When C substituting for P (site 3 of 6) in In5Al2NP6 [P1] (1 in 12) is calculated with AM05 (remark: doubtful: it includes the strain energy of another functional's geometry), the substitution energy is 2.81 eV.

We ran r2SCAN meta-GGA on a substitutional manganese impurity at the iridium site (Mn_Ir) in AlCoIrTi [F-43m] (1 in 8) (remark: doubtful) and found that its substitution energy is 2.12 eV.

We ran DFT-LDA on K substituting for Sr (site 2 of 2) in BaSr2Cu [R3m] (1 in 14) (remark: doubtful: it includes the strain energy of another functional's geometry) and found that its substitution energy is 0.77 eV.

When a substitutional sulfur impurity at the antimony site (S_Sb) in AsSbTe3 [C2/m] (1 in 6) is calculated with r2SCAN+D3(BJ), the substitution energy is 1.45 eV.

We ran TM on a substitutional calcium impurity at the niobium site (Ca_Nb) in AlCNb2 MAX phase (1 in 16) (remark: doubtful: it includes the strain energy of another functional's geometry) and found that its substitution energy is 2.40 eV.

We ran PET-MAD-S 1.6 (machine-learned potential) on a substitutional antimony impurity at the tin site (Sb_Sn) in Ba2Ga3Sn [Pmm2] (1 in 4) and found that its substitution energy is -0.50 eV.

We ran r2SCAN meta-GGA on F substituting for Cl (next to 1 Ag) in Cs2AgAuCl6 [I4/mmm] (1 in 24) and found that its substitution energy is -0.90 eV.

We ran r2SCAN meta-GGA on a substitutional lead impurity at the indium site (Pb_In) (site 1 of 2) in In3Pd12Sn [P4/mmm] (1 in 6) and found that its substitution energy is 0.64 eV.

We ran r2SCAN meta-GGA on a substitutional arsenic impurity at the germanium site (As_Ge) in CGe3Te4Y8 [R-3m] (1 in 6) and found that its substitution energy is -1.86 eV.

When As substituting for Si (site 1 of 3) in Fe4TiSi3 [P4/mmm] (1 in 12) is calculated with r2SCAN meta-GGA, the substitution energy is 2.33 eV.

When a substitutional vanadium impurity at the palladium site in kotulskite (palladium monotelluride) (1 in 16) is calculated with r2SCAN+D3(BJ)-ATM, the substitution energy is -0.08 eV.

When a substitutional rhenium impurity at the niobium site (Re_Nb) in WC-type niobium nitride (1 in 18) is calculated with r2SCAN meta-GGA, the substitution energy is 3.19 eV.

We ran PET-OMat-S (machine-learned potential) on Mn substituting for Cu in Cu2CdGeS3Te [Cm] (1 in 8) and found that its substitution energy is 0.11 eV.

When Zr substituting for Hf (site 2 of 4) in Hf4S3Se4Te [P3m1] (1 in 12) is calculated with rVV10, the substitution energy is -0.08 eV.

We ran r2SCAN meta-GGA on La substituting for Sr in Ba2SrCa [P4/mmm] (1 in 8) and found that its substitution energy is 0.47 eV.

When a substitutional silicon impurity at the gallium site (Si_Ga) in Au6Ba2GaZn [R-3m] (1 in 4) is calculated with r2SCAN meta-GGA, the substitution energy is 0.06 eV.

When a substitutional arsenic impurity at the phosphorus site (As_P) in AuCaP [P6_3/mmc] (1 in 8) is calculated with MS2, the substitution energy is -0.10 eV.

We ran r2SCAN meta-GGA on a substitutional germanium impurity at the silicon site (Ge_Si) in AlLa2Si [Pmc2_1] (1 in 8) and found that its substitution energy is -0.33 eV.

We ran r2SCAN+rVV10 on Cr substituting for Sn in L12 Ni3Sn [Pm-3m] (1 in 8) (remark: doubtful) and found that its substitution energy is 1.10 eV.

When a substitutional tellurium impurity at the arsenic site (Te_As) in AsCsMg4P2 [P4/mmm] (1 in 4) is calculated with HSE06 hybrid DFT (remark: doubtful: it includes the strain energy of another functional's geometry), the substitution energy is 1.20 eV.

When a substitutional yttrium impurity at the titanium site (Y_Ti) (12-fold site) in Se4Ti5 [I4/m] (1 in 15) is calculated with SOGGA11 (remark: doubtful: it includes the strain energy of another functional's geometry), the substitution energy is 1.29 eV.

When a substitutional hafnium impurity at the zirconium site (Hf_Zr) in CuPd9Zr2 [P4/mmm] (1 in 4) is calculated with vdW-DF2 (remark: doubtful: it includes the strain energy of another functional's geometry), the substitution energy is -0.09 eV.

We ran rev-vdW-DF2 on a substitutional cadmium impurity at the lithium site (Cd_Li) in BiLiSr [P4/nmm] (1 in 8) (remark: doubtful: it includes the strain energy of another functional's geometry) and found that its substitution energy is 1.16 eV.

We ran OFR2 on a substitutional antimony impurity at the iridium site (Sb_Ir) in Cu3Au-type Ir3Nb (1 in 24) (remark: doubtful: it includes the strain energy of another functional's geometry) and found that its substitution energy is 1.89 eV.

We ran HSE06 hybrid DFT on a substitutional cadmium impurity at the zinc site (Cd_Zn) in chalcopyrite zinc silicon arsenide (1 in 8) (remark: doubtful: it includes the strain energy of another functional's geometry) and found that its substitution energy is 0.49 eV.

We ran GGA-PBEsol on zinc on a lattice site (Zn_Ge) (site 1 of 2) in germanium-III (1 in 48) and found that its substitution energy is 1.19 eV.

We ran PET-OMat-S (machine-learned potential) on Hf substituting for Nb in TiNbGaC [P-6m2] (1 in 8) and found that its substitution energy is -0.28 eV.

When W substituting for Nb in SrNbIr [P4/nmm] (1 in 8) is calculated with HSE06 hybrid DFT, the substitution energy is 1.02 eV.

We ran GGA-PBEsol on a substitutional magnesium impurity at the titanium site (Mg_Ti) in Mo2RuTi2 [I4/mmm] (1 in 10) and found that its substitution energy is 1.88 eV.

When a substitutional ruthenium impurity at the rhodium site (Ru_Rh) in Cu2RhSc [P4/mmm] (1 in 8) is calculated with r2SCAN meta-GGA, the substitution energy is 0.85 eV.

We ran GGA-PBEsol on Te substituting for Sb in CdGaSbSe [R3m] (1 in 13) (remark: doubtful) and found that its substitution energy is -0.01 eV.

When a substitutional lead impurity at the indium site (Pb_In) (site 5 of 7) in In7P6Sb [Cm] (1 in 21) is calculated with GGA-PBEsol, the substitution energy is 1.20 eV.